Computed values

ilmenite-type LiNbO3 (R-3) by LDA -> total-energy difference E − E_R-3c 17.26 meV atom⁻¹
β-Ga2O3 (C2/m) by PBEsol -> total-energy difference E − E_R-3c -8.70 meV atom⁻¹
YAlO3 (I4/mcm) by r2SCAN (remark: doubtful: it includes the strain energy of another functional's geometry) -> total-energy difference E − E_R-3c 20.88 meV atom⁻¹
In2O3 (R-3) by WC (remark: doubtful: it includes the strain energy of another functional's geometry) -> total-energy difference E − E_R-3c 64.80 meV atom⁻¹
Sc2O3 (R-3) by r2SCAN (remark: doubtful: it includes the strain energy of another functional's geometry) -> total-energy difference E − E_R-3c 60.63 meV atom⁻¹
KBe2BO3F2 (R32), R32 phase prior to relaxation by PBEsol -> total-energy difference E − E_R-3c 0.00 meV atom⁻¹
InF3 (R-3c), R32 phase prior to relaxation by PBE+D3(BJ) (remark: doubtful: it includes the strain energy of another functional's geometry) -> total-energy difference E − E_R-3c -0.01 meV atom⁻¹
cubic perovskite LaGaO3 by PBE (remark: doubtful: it includes the strain energy of another functional's geometry) -> total-energy difference E − E_R-3c 57.18 meV atom⁻¹
AlCl3 (Pm-3m) by MACE-MPA-0 (machine-learned potential) -> total-energy difference E − E_R-3c 93.95 meV atom⁻¹